ωB97M-V/SMD//B3LYP-D4 gives the aqueous cleavage of the Si-Si bond of SiF-Si at a corner of a ten-atom cage cut from silicon and capped with H, as on a (111) face (a cluster model of silicon) by water (helped by H3PO4) (with 3 extra explicit water molecules and 1 M etchant, via an associative route) (remark: this method missed its lab check) an electronic part (gas phase) of the Gibbs activation barrier at 25 °C of 44.3 kJ mol⁻¹, an implicit solvation contribution to the free energy barrier at 25 °C of 11.4 kJ mol⁻¹, a zero-point energy contribution to the Gibbs free energy of activation at 25 °C of -7.0 kJ mol⁻¹, a thermal enthalpy term in the activation free energy at 25 °C of -0.6 kJ mol⁻¹ and an entropic contribution (−TΔS‡) to the Gibbs free energy of activation at 25 °C of 59.0 kJ mol⁻¹. ωB97M-V/SMD//B3LYP-D4 gives the aqueous cleavage of the Si-Si bond of SiF3-SiH2OH (a cluster model of silicon) by OH⁻ (3 further explicit waters, etchant at 1 mol/L, associative path) (remark: this method missed its lab check) an electronic part (gas phase) of the Gibbs activation barrier at 25 °C of 102.5 kJ mol⁻¹, an implicit solvation contribution to the free energy barrier at 25 °C of -13.3 kJ mol⁻¹, a zero-point energy contribution to the Gibbs free energy of activation at 25 °C of -0.8 kJ mol⁻¹, a thermal enthalpy term in the activation free energy at 25 °C of -5.2 kJ mol⁻¹ and an entropic contribution (−TΔS‡) to the Gibbs free energy of activation at 25 °C of 11.4 kJ mol⁻¹. ωB97M-V/SMD//B3LYP-D4 gives the cleavage of the Sn–O bond by HF in water for the Sn(OH)-OSnOH cluster model of SnO (3 additional explicit waters, etchant concentration 1 mol/L, via initial coordination of the entering group to the metal) (remark: this method missed its lab check; rough, as its top isn't a saddle; the metal has fewer neighbors than in many solids, so may react far more easily than its film; the metal may hold too few waters; ωB97M-V's barriers on metals are below measured ones; forms with a further bridge, which can be much lower, were left out) an electronic part (gas phase) of the Gibbs activation barrier at 25 °C of 59.9 kJ mol⁻¹, an implicit solvation contribution to the free energy barrier at 25 °C of -22.4 kJ mol⁻¹, a zero-point energy contribution to the Gibbs free energy of activation at 25 °C of -6.7 kJ mol⁻¹, a thermal enthalpy term in the activation free energy at 25 °C of -0.5 kJ mol⁻¹ and an entropic contribution (−TΔS‡) to the Gibbs free energy of activation at 25 °C of 2.1 kJ mol⁻¹. ωB97M-V/SMD//B3LYP-D4 gives H2O2-induced Ge–Si bond oxidation with F⁻ participation in aqueous medium for a cluster mimicking SiGe (GeH3-SiH3) (multi-step oxidation pathway, 3 extra explicit waters, 1 mol L⁻¹ pre-associated etchant) (remark: this method missed its lab check; ωB97M-V's barriers for Ge and SiGe are far above those from measured etch rates) an electronic part (gas phase) of the Gibbs activation barrier at 25 °C of -1.5 kJ mol⁻¹, an implicit solvation contribution to the free energy barrier at 25 °C of 60.7 kJ mol⁻¹, a zero-point energy contribution to the Gibbs free energy of activation at 25 °C of -5.0 kJ mol⁻¹, a thermal enthalpy term in the activation free energy at 25 °C of 4.4 kJ mol⁻¹ and an entropic contribution (−TΔS‡) to the Gibbs free energy of activation at 25 °C of 37.9 kJ mol⁻¹. ωB97M-V/SMD//B3LYP-D4 gives the reaction in which H2SO5 oxidizes the Si-Si bond of the silicon model cluster SiH(SiH3)(OH)-SiH3 in water (multi-step oxidation pathway, 3 extra explicit waters, 1 mol L⁻¹ pre-associated etchant) (remark: this method missed its lab check; probably too high, as this functional overestimates saddles with a long O-O bond) an electronic part (gas phase) of the Gibbs activation barrier at 25 °C of 78.1 kJ mol⁻¹, an implicit solvation contribution to the free energy barrier at 25 °C of -30.8 kJ mol⁻¹, a zero-point energy contribution to the Gibbs free energy of activation at 25 °C of -3.3 kJ mol⁻¹, a thermal enthalpy term in the activation free energy at 25 °C of 3.7 kJ mol⁻¹ and an entropic contribution (−TΔS‡) to the Gibbs free energy of activation at 25 °C of 44.3 kJ mol⁻¹. ωB97M-V/SMD//B3LYP-D4 predicts that the aqueous Zr(OH)3-OZr(OH)3 + HF2⁻ reaction (Zr–O cleavage, ZrO2 cluster model) (4 additional explicit waters, etchant concentration 1 mol/L, via initial coordination of the entering group to the metal) (remark: this method missed its lab check; the metal has fewer neighbors than in many solids, so may react far more easily than its film; the metal may hold too few waters; ωB97M-V's barriers on metals are below measured ones; forms with a further bridge, which can be much lower, were left out) has an electronic part (gas phase) of the Gibbs activation barrier at 25 °C of 72.1 kJ mol⁻¹, an implicit solvation contribution to the free energy barrier at 25 °C of -16.0 kJ mol⁻¹, a zero-point energy contribution to the Gibbs free energy of activation at 25 °C of -1.4 kJ mol⁻¹, a thermal enthalpy term in the activation free energy at 25 °C of -3.3 kJ mol⁻¹ and an entropic contribution (−TΔS‡) to the Gibbs free energy of activation at 25 °C of 6.1 kJ mol⁻¹. ωB97M-V/SMD//B3LYP-D4 gives aqueous H3PO4 etching of the Hf–O bond of Hf(OH)3-OZr(OH)3 (cluster model of doped/mixed HfO2) (3 additional explicit waters, etchant concentration 1 mol/L, via initial coordination of the entering group to the metal) (remark: this method missed its lab check; the metal has fewer neighbors than in many solids, so may react far more easily than its film; the metal may hold too few waters; ωB97M-V's barriers on metals are below measured ones; forms with a further bridge, which can be much lower, were left out) an electronic part (gas phase) of the Gibbs activation barrier at 25 °C of 160.8 kJ mol⁻¹, an implicit solvation contribution to the free energy barrier at 25 °C of -107.0 kJ mol⁻¹, a zero-point energy contribution to the Gibbs free energy of activation at 25 °C of 3.2 kJ mol⁻¹, a thermal enthalpy term in the activation free energy at 25 °C of -2.6 kJ mol⁻¹ and an entropic contribution (−TΔS‡) to the Gibbs free energy of activation at 25 °C of 4.6 kJ mol⁻¹. ωB97M-V/SMD//B3LYP-D4 gives the aqueous cleavage of the Sn-O bond of Sn(OH)3-OGa(OH)2(H2O) (a cluster model of an oxide of In, Ga, Zn or Sn, such as IGZO or ITO) by H2O2 (keeping its O-O bond) (3 additional explicit waters, etchant concentration 1 mol/L, via initial coordination of the entering group to the metal) (remark: this method missed its lab check; the metal has fewer neighbors than in many solids, so may react far more easily than its film; the metal may hold too few waters; ωB97M-V's barriers on metals are below measured ones; forms with a further bridge, which can be much lower, were left out) an electronic part (gas phase) of the Gibbs activation barrier at 25 °C of 38.8 kJ mol⁻¹, an implicit solvation contribution to the free energy barrier at 25 °C of 30.9 kJ mol⁻¹, a zero-point energy contribution to the Gibbs free energy of activation at 25 °C of -15.3 kJ mol⁻¹, a thermal enthalpy term in the activation free energy at 25 °C of -0.4 kJ mol⁻¹ and an entropic contribution (−TΔS‡) to the Gibbs free energy of activation at 25 °C of -0.5 kJ mol⁻¹. ωB97M-V/SMD//B3LYP-D4 gives H2O2-induced Si–Ge bond oxidation with F⁻ participation in aqueous medium for a cluster mimicking SiGe (SiH(GeH3)(OH)-GeH3) (multi-step oxidation pathway, 3 extra explicit waters, 1 mol L⁻¹ pre-associated etchant) (remark: this method missed its lab check; ωB97M-V's barriers for Ge and SiGe are far above those from measured etch rates) an electronic part (gas phase) of the Gibbs activation barrier at 25 °C of -51.8 kJ mol⁻¹, an implicit solvation contribution to the free energy barrier at 25 °C of 69.3 kJ mol⁻¹, a zero-point energy contribution to the Gibbs free energy of activation at 25 °C of -3.8 kJ mol⁻¹, a thermal enthalpy term in the activation free energy at 25 °C of 0.1 kJ mol⁻¹ and an entropic contribution (−TΔS‡) to the Gibbs free energy of activation at 25 °C of 53.8 kJ mol⁻¹. ωB97M-V/SMD//B3LYP-D4 predicts that Si(OH)3-OSi(CH3)3 (a model compound for silanized oxides or low-k films) undergoing Si–O cleavage by HF2⁻ in aqueous medium (with 3 extra explicit water molecules and 1 M etchant, via an associative route) (remark: this method missed its lab check) has an electronic part (gas phase) of the Gibbs activation barrier at 25 °C of -20.2 kJ mol⁻¹, an implicit solvation contribution to the free energy barrier at 25 °C of 39.6 kJ mol⁻¹, a zero-point energy contribution to the Gibbs free energy of activation at 25 °C of 11.2 kJ mol⁻¹, a thermal enthalpy term in the activation free energy at 25 °C of 2.1 kJ mol⁻¹ and an entropic contribution (−TΔS‡) to the Gibbs free energy of activation at 25 °C of 50.8 kJ mol⁻¹. ωB97M-V/SMD//B3LYP-D4 predicts that the aqueous oxidation of the Si-H bond of SiH(SiH3)(OH)-H (a cluster model of silicon) by H2O2 (3 further explicit waters, etchant at 1 mol/L, multistep oxidation) (remark: this method missed its lab check) has an electronic part (gas phase) of the Gibbs activation barrier at 25 °C of 33.8 kJ mol⁻¹, an implicit solvation contribution to the free energy barrier at 25 °C of 35.9 kJ mol⁻¹, a zero-point energy contribution to the Gibbs free energy of activation at 25 °C of 0.3 kJ mol⁻¹, a thermal enthalpy term in the activation free energy at 25 °C of -3.7 kJ mol⁻¹ and an entropic contribution (−TΔS‡) to the Gibbs free energy of activation at 25 °C of 57.4 kJ mol⁻¹. ωB97M-V/SMD//B3LYP-D4 predicts that the aqueous Si-N bond-breaking etch reaction between two HF molecules and the Si(NH2)2(OH)-N(SiH3)2 cluster model of SiN_x (explicit solvation by 3 extra waters, 1 molar etchant in preassociated form, associative channel) (remark: this method missed its lab check; probably overstates the barrier, as another protonated group would leave first; ωB97M-V's Si-N barriers are far below those from measured etch rates) has an electronic part (gas phase) of the Gibbs activation barrier at 25 °C of 73.7 kJ mol⁻¹, an implicit solvation contribution to the free energy barrier at 25 °C of 12.6 kJ mol⁻¹, a zero-point energy contribution to the Gibbs free energy of activation at 25 °C of -11.6 kJ mol⁻¹, a thermal enthalpy term in the activation free energy at 25 °C of -4.8 kJ mol⁻¹ and an entropic contribution (−TΔS‡) to the Gibbs free energy of activation at 25 °C of 9.6 kJ mol⁻¹. ωB97M-V/SMD//B3LYP-D4 predicts that the aqueous SiH2(GeH3)-OH + HF2⁻ reaction (Si–O cleavage, SiGe cluster model) (with 3 extra explicit water molecules and 1 M etchant, via an associative route) (remark: this method missed its lab check; rough, as its top isn't a saddle) has an electronic part (gas phase) of the Gibbs activation barrier at 25 °C of -25.7 kJ mol⁻¹, an implicit solvation contribution to the free energy barrier at 25 °C of 22.4 kJ mol⁻¹, a zero-point energy contribution to the Gibbs free energy of activation at 25 °C of 6.4 kJ mol⁻¹, a thermal enthalpy term in the activation free energy at 25 °C of 0.5 kJ mol⁻¹ and an entropic contribution (−TΔS‡) to the Gibbs free energy of activation at 25 °C of 48.5 kJ mol⁻¹. ωB97M-V/SMD//B3LYP-D4 gives H3PO4-induced cleavage of the In-O bond in the In(OH)2(H2O)-OZn(OH)(H2O)2 cluster model of an In, Ga, Zn or Sn oxide (e.g. IGZO or ITO), in aqueous solution (3 additional explicit waters, etchant concentration 1 mol/L, via initial coordination of the entering group to the metal) (remark: this method missed its lab check; the metal has fewer neighbors than in many solids, so may react far more easily than its film; the metal may hold too few waters; ωB97M-V's barriers on metals are below measured ones; forms with a further bridge, which can be much lower, were left out) an electronic part (gas phase) of the Gibbs activation barrier at 25 °C of -17.9 kJ mol⁻¹, an implicit solvation contribution to the free energy barrier at 25 °C of 55.4 kJ mol⁻¹, a zero-point energy contribution to the Gibbs free energy of activation at 25 °C of -7.0 kJ mol⁻¹, a thermal enthalpy term in the activation free energy at 25 °C of -5.6 kJ mol⁻¹ and an entropic contribution (−TΔS‡) to the Gibbs free energy of activation at 25 °C of 11.0 kJ mol⁻¹. ωB97M-V/SMD//B3LYP-D4 gives Si–N bond cleavage by F⁻ in the silicon nitride cluster model Si(OH)3-NHSi(NH2)3 in aqueous solution (with 3 extra explicit water molecules and 1 M etchant, via an associative route) (remark: this method missed its lab check; ωB97M-V's Si-N barriers are far below those from measured etch rates) an electronic part (gas phase) of the Gibbs activation barrier at 25 °C of -73.9 kJ mol⁻¹, an implicit solvation contribution to the free energy barrier at 25 °C of 82.0 kJ mol⁻¹, a zero-point energy contribution to the Gibbs free energy of activation at 25 °C of 5.1 kJ mol⁻¹, a thermal enthalpy term in the activation free energy at 25 °C of -4.4 kJ mol⁻¹ and an entropic contribution (−TΔS‡) to the Gibbs free energy of activation at 25 °C of 63.4 kJ mol⁻¹. ωB97M-V/SMD//B3LYP-D4 gives Si–N bond rupture upon HF attack on the silicon nitride model compound Si(OH)3-NH2 in aqueous media (with 2 extra explicit water molecules and 1 M etchant, via an associative route) (remark: this method missed its lab check; ωB97M-V's Si-N barriers are far below those from measured etch rates) an electronic part (gas phase) of the Gibbs activation barrier at 25 °C of 95.1 kJ mol⁻¹, an implicit solvation contribution to the free energy barrier at 25 °C of -67.3 kJ mol⁻¹, a zero-point energy contribution to the Gibbs free energy of activation at 25 °C of -6.0 kJ mol⁻¹, a thermal enthalpy term in the activation free energy at 25 °C of 0.3 kJ mol⁻¹ and an entropic contribution (−TΔS‡) to the Gibbs free energy of activation at 25 °C of -0.2 kJ mol⁻¹. ωB97M-V/SMD//B3LYP-D4 gives the aqueous cleavage of the Ge-O bond of Ge(GeH3)2(OH)-OGeH3 (a cluster model of germanium's native oxide) by HCl (3 further explicit waters, etchant at 1 mol/L, its parts already together, associative path) (remark: this method missed its lab check) an electronic part (gas phase) of the Gibbs activation barrier at 25 °C of -86.0 kJ mol⁻¹, an implicit solvation contribution to the free energy barrier at 25 °C of 47.4 kJ mol⁻¹, a zero-point energy contribution to the Gibbs free energy of activation at 25 °C of 2.5 kJ mol⁻¹, a thermal enthalpy term in the activation free energy at 25 °C of 1.3 kJ mol⁻¹ and an entropic contribution (−TΔS‡) to the Gibbs free energy of activation at 25 °C of 52.8 kJ mol⁻¹. ωB97M-V/SMD//B3LYP-D4 predicts that the aqueous cleavage of the Si-H bond of Si(GeH3)3-H (a cluster model of SiGe) by HF with H3O⁺ (3 further explicit waters, etchant at 1 mol/L, its parts already together, direct path with no adduct) (remark: this method missed its lab check) has an electronic part (gas phase) of the Gibbs activation barrier at 25 °C of 58.3 kJ mol⁻¹, an implicit solvation contribution to the free energy barrier at 25 °C of -5.5 kJ mol⁻¹, a zero-point energy contribution to the Gibbs free energy of activation at 25 °C of -0.1 kJ mol⁻¹, a thermal enthalpy term in the activation free energy at 25 °C of 1.4 kJ mol⁻¹ and an entropic contribution (−TΔS‡) to the Gibbs free energy of activation at 25 °C of 54.7 kJ mol⁻¹. ωB97M-V/SMD//B3LYP-D4 predicts that NH4⁺-assisted cleavage by F⁻ of the Si–Ge bond in a SiH(GeH3)(OH)-GeH3 cluster representing SiGe in water (explicit solvation by 3 extra waters, 1 molar etchant in preassociated form, associative channel) (remark: this method missed its lab check; ωB97M-V's barriers for Ge and SiGe are far above those from measured etch rates) has an electronic part (gas phase) of the Gibbs activation barrier at 25 °C of -31.9 kJ mol⁻¹, an implicit solvation contribution to the free energy barrier at 25 °C of 12.9 kJ mol⁻¹, a zero-point energy contribution to the Gibbs free energy of activation at 25 °C of 5.2 kJ mol⁻¹, a thermal enthalpy term in the activation free energy at 25 °C of 0.8 kJ mol⁻¹ and an entropic contribution (−TΔS‡) to the Gibbs free energy of activation at 25 °C of 53.5 kJ mol⁻¹. ωB97M-V/SMD//B3LYP-D4 gives the aqueous cleavage of the Si-Si bond of SiH(OH)-Si on an edge of a ten-atom silicon cage capped with H, as on a (100) face (a cluster model of silicon), by HF with H3O⁺ (explicit solvation by 3 extra waters, 1 molar etchant in preassociated form, associative channel) (remark: this method missed its lab check) an electronic part (gas phase) of the Gibbs activation barrier at 25 °C of 154.2 kJ mol⁻¹, an implicit solvation contribution to the free energy barrier at 25 °C of -127.5 kJ mol⁻¹, a zero-point energy contribution to the Gibbs free energy of activation at 25 °C of 14.9 kJ mol⁻¹, a thermal enthalpy term in the activation free energy at 25 °C of 0.9 kJ mol⁻¹ and an entropic contribution (−TΔS‡) to the Gibbs free energy of activation at 25 °C of 51.9 kJ mol⁻¹. ωB97M-V/SMD//B3LYP-D4 gives the aqueous cleavage of the Si-Si bond of Si(OH)3-SiF3 (a cluster model of silicon) by water (3 further explicit waters, in pure water, associative path) (remark: this method missed its lab check) an electronic part (gas phase) of the Gibbs activation barrier at 25 °C of 47.9 kJ mol⁻¹, an implicit solvation contribution to the free energy barrier at 25 °C of -42.1 kJ mol⁻¹, a zero-point energy contribution to the Gibbs free energy of activation at 25 °C of 1.9 kJ mol⁻¹, a thermal enthalpy term in the activation free energy at 25 °C of 0.0 kJ mol⁻¹ and an entropic contribution (−TΔS‡) to the Gibbs free energy of activation at 25 °C of 42.8 kJ mol⁻¹. ωB97M-V/SMD//B3LYP-D4 predicts that H2PO4⁻-mediated Si–N bond breaking in the Si(NH2)2F-NHSiH3 cluster model of silicon nitride in water (with 3 extra explicit water molecules and 1 M etchant, via an associative route) (remark: this method missed its lab check; probably overstates the barrier, as another protonated group would leave first; rough, as its top isn't a saddle; B3LYP-D4 and ωB97M-V disagree, so the saddle may be misplaced; ωB97M-V's Si-N barriers are far below those from measured etch rates) has an electronic part (gas phase) of the Gibbs activation barrier at 25 °C of 171.2 kJ mol⁻¹, an implicit solvation contribution to the free energy barrier at 25 °C of -84.0 kJ mol⁻¹, a zero-point energy contribution to the Gibbs free energy of activation at 25 °C of -16.2 kJ mol⁻¹, a thermal enthalpy term in the activation free energy at 25 °C of 1.7 kJ mol⁻¹ and an entropic contribution (−TΔS‡) to the Gibbs free energy of activation at 25 °C of -7.4 kJ mol⁻¹. ωB97M-V/SMD//B3LYP-D4 gives the aqueous oxidation of the Si-H bond of SiH(CH3)2-H (a cluster model of hydrogen-rich SiC or SiCO) by peracetic acid (single-step oxidation in 1 M etchant, 3 extra water molecules treated explicitly) (remark: this method missed its lab check; B3LYP-D4 and ωB97M-V disagree, so the saddle may be misplaced; probably too high, as this functional overestimates saddles with a long O-O bond) an electronic part (gas phase) of the Gibbs activation barrier at 25 °C of 108.3 kJ mol⁻¹, an implicit solvation contribution to the free energy barrier at 25 °C of -11.3 kJ mol⁻¹, a zero-point energy contribution to the Gibbs free energy of activation at 25 °C of -5.0 kJ mol⁻¹, a thermal enthalpy term in the activation free energy at 25 °C of 2.8 kJ mol⁻¹ and an entropic contribution (−TΔS‡) to the Gibbs free energy of activation at 25 °C of 41.9 kJ mol⁻¹. ωB97M-V/SMD//B3LYP-D4 predicts that the aqueous cleavage of the Ge-Si bond of Ge(OH)-Si at a corner of a ten-atom cage cut from silicon and capped with H, as on a (111) face, with Si elsewhere (a cluster model of SiGe) by HF2⁻ (3 further explicit waters, etchant at 1 mol/L, direct path with no adduct) (remark: this method missed its lab check; a lower path may exist; ωB97M-V's barriers for Ge and SiGe are far above those from measured etch rates) has an electronic part (gas phase) of the Gibbs activation barrier at 25 °C of 26.1 kJ mol⁻¹, an implicit solvation contribution to the free energy barrier at 25 °C of 78.0 kJ mol⁻¹, a zero-point energy contribution to the Gibbs free energy of activation at 25 °C of -10.8 kJ mol⁻¹, a thermal enthalpy term in the activation free energy at 25 °C of 3.0 kJ mol⁻¹ and an entropic contribution (−TΔS‡) to the Gibbs free energy of activation at 25 °C of 48.8 kJ mol⁻¹. ωB97M-V/SMD//B3LYP-D4 predicts that the oxidative attack of H2SO5 on the Si–Ge bond of the Si(GeH3)3–GeH3 cluster model of SiGe in water (+3 explicit H2O, [preassociated etchant] = 1 M, one-step oxidation) (remark: this method missed its lab check; probably too high, as this functional overestimates saddles with a long O-O bond; ωB97M-V's barriers for Ge and SiGe are far above those from measured etch rates) has an electronic part (gas phase) of the Gibbs activation barrier at 25 °C of 67.6 kJ mol⁻¹, an implicit solvation contribution to the free energy barrier at 25 °C of 25.0 kJ mol⁻¹, a zero-point energy contribution to the Gibbs free energy of activation at 25 °C of -5.6 kJ mol⁻¹, a thermal enthalpy term in the activation free energy at 25 °C of 3.9 kJ mol⁻¹ and an entropic contribution (−TΔS‡) to the Gibbs free energy of activation at 25 °C of 49.2 kJ mol⁻¹. ωB97M-V/SMD//B3LYP-D4 gives the oxidative attack of H2O2 on the Ge–Si bond of the Ge(SiH3)(OH)2–SiH3 cluster model of SiGe in water (etchant conc. 1 M, multistep oxidation, 0 extra explicit H2O) (remark: this method missed its lab check; ωB97M-V's barriers for Ge and SiGe are far above those from measured etch rates) an electronic part (gas phase) of the Gibbs activation barrier at 25 °C of 52.2 kJ mol⁻¹, an implicit solvation contribution to the free energy barrier at 25 °C of 9.8 kJ mol⁻¹, a zero-point energy contribution to the Gibbs free energy of activation at 25 °C of 4.5 kJ mol⁻¹, a thermal enthalpy term in the activation free energy at 25 °C of -2.1 kJ mol⁻¹ and an entropic contribution (−TΔS‡) to the Gibbs free energy of activation at 25 °C of 45.8 kJ mol⁻¹. ωB97M-V/SMD//B3LYP-D4 gives H3O⁺-mediated In–As bond hydrolysis in In(OH)2(H2O)–AsH2 (InAs cluster model) in aqueous solution (hydrolysis in 1 M etchant with 2 extra explicit solvent waters) (remark: this method missed its lab check; the metal has fewer neighbors than in many solids, so may react far more easily than its film; the metal may hold too few waters; ωB97M-V's barriers on metals are below measured ones) an electronic part (gas phase) of the Gibbs activation barrier at 25 °C of 155.2 kJ mol⁻¹, an implicit solvation contribution to the free energy barrier at 25 °C of -38.0 kJ mol⁻¹, a zero-point energy contribution to the Gibbs free energy of activation at 25 °C of -15.5 kJ mol⁻¹, a thermal enthalpy term in the activation free energy at 25 °C of -3.5 kJ mol⁻¹ and an entropic contribution (−TΔS‡) to the Gibbs free energy of activation at 25 °C of 6.3 kJ mol⁻¹. ωB97M-V/SMD//B3LYP-D4 gives the aqueous cleavage of the Si-O bond of Si(CH2Cl)(CH3)2-OSiH3 (a cluster model of a silylated oxide or low-k film) by F⁻ (3 further explicit waters, etchant at 1 mol/L, associative path) (remark: this method missed its lab check) an electronic part (gas phase) of the Gibbs activation barrier at 25 °C of -81.2 kJ mol⁻¹, an implicit solvation contribution to the free energy barrier at 25 °C of 86.1 kJ mol⁻¹, a zero-point energy contribution to the Gibbs free energy of activation at 25 °C of 13.6 kJ mol⁻¹, a thermal enthalpy term in the activation free energy at 25 °C of -4.6 kJ mol⁻¹ and an entropic contribution (−TΔS‡) to the Gibbs free energy of activation at 25 °C of 66.7 kJ mol⁻¹. ωB97M-V/SMD//B3LYP-D4 predicts that H3O⁺-mediated Ti–O bond hydrolysis in Ti(OH)F2–OTi(OH)3 (TiO2 cluster model) in aqueous solution (hydrolysis in 1 M etchant with 3 extra explicit solvent waters) (remark: this method missed its lab check; the metal has fewer neighbors than in many solids, so may react far more easily than its film; the metal may hold too few waters; ωB97M-V's barriers on metals are below measured ones; forms with a further bridge, which can be much lower, were left out) has an electronic part (gas phase) of the Gibbs activation barrier at 25 °C of 93.0 kJ mol⁻¹, an implicit solvation contribution to the free energy barrier at 25 °C of -31.7 kJ mol⁻¹, a zero-point energy contribution to the Gibbs free energy of activation at 25 °C of -11.6 kJ mol⁻¹, a thermal enthalpy term in the activation free energy at 25 °C of 0.8 kJ mol⁻¹ and an entropic contribution (−TΔS‡) to the Gibbs free energy of activation at 25 °C of -3.6 kJ mol⁻¹. ωB97M-V/SMD//B3LYP-D4 gives the aqueous cleavage of the Sn-O bond of SnF3-OSi(OH)3 (a cluster model of a silicate of Sn) by acid hydrolysis with H3O⁺ (3 further explicit waters, etchant at 1 mol/L, hydrolysis) (remark: this method missed its lab check; the metal has fewer neighbors than in many solids, so may react far more easily than its film; the metal may hold too few waters; ωB97M-V's barriers on metals are below measured ones; forms with a further bridge, which can be much lower, were left out) an electronic part (gas phase) of the Gibbs activation barrier at 25 °C of 36.5 kJ mol⁻¹, an implicit solvation contribution to the free energy barrier at 25 °C of 13.1 kJ mol⁻¹, a zero-point energy contribution to the Gibbs free energy of activation at 25 °C of -2.8 kJ mol⁻¹, a thermal enthalpy term in the activation free energy at 25 °C of 0.5 kJ mol⁻¹ and an entropic contribution (−TΔS‡) to the Gibbs free energy of activation at 25 °C of -0.5 kJ mol⁻¹. ωB97M-V/SMD//B3LYP-D4 gives the cleavage of the Hf–O bond by HF in water for the Hf(OH)3-OHf(OH)3 cluster model of HfO2 (6 additional explicit waters, etchant concentration 1 mol/L, via initial coordination of the entering group to the metal) (remark: this method missed its lab check; the metal has fewer neighbors than in many solids, so may react far more easily than its film; the metal may hold too few waters; ωB97M-V's barriers on metals are below measured ones; forms with a further bridge, which can be much lower, were left out) an electronic part (gas phase) of the Gibbs activation barrier at 25 °C of 61.8 kJ mol⁻¹, an implicit solvation contribution to the free energy barrier at 25 °C of -3.4 kJ mol⁻¹, a zero-point energy contribution to the Gibbs free energy of activation at 25 °C of -4.5 kJ mol⁻¹, a thermal enthalpy term in the activation free energy at 25 °C of 0.1 kJ mol⁻¹ and an entropic contribution (−TΔS‡) to the Gibbs free energy of activation at 25 °C of -1.1 kJ mol⁻¹. ωB97M-V/SMD//B3LYP-D4 gives the aqueous cleavage of the Si-O bond of Si(C6H5)(OH)2-OSiH3 (a cluster model of a low-k film or a silane's monolayer) by H3PO4 (3 further explicit waters, etchant at 1 mol/L, associative path) (remark: this method missed its lab check) an electronic part (gas phase) of the Gibbs activation barrier at 25 °C of -64.8 kJ mol⁻¹, an implicit solvation contribution to the free energy barrier at 25 °C of 65.2 kJ mol⁻¹, a zero-point energy contribution to the Gibbs free energy of activation at 25 °C of 4.5 kJ mol⁻¹, a thermal enthalpy term in the activation free energy at 25 °C of -3.8 kJ mol⁻¹ and an entropic contribution (−TΔS‡) to the Gibbs free energy of activation at 25 °C of 64.9 kJ mol⁻¹.